DFT results

| formula | symmetry | system | theory | ⁶⁹Ga quadrupolar coupling constant C_Q [MHz] | ∫(ρ↑ − ρ↓) dV over the atom's Voronoi cell [electrons] |
|---|---|---|---|---|---|
| wurtzite gallium nitride | P63mc | vacancy–Al defect pair (Va(Ga)–Al(Ga)), charge -1, spin 1, about C1 symmetry, nucleus: Ga with 4 N at 1.92 to 1.96 Å, 1.92 Å from the atom with the most spin, the 3rd highest in isotropic coupling's size of 3 such | r2SCAN on HSE06 geometries | 10.6 | -0.006 |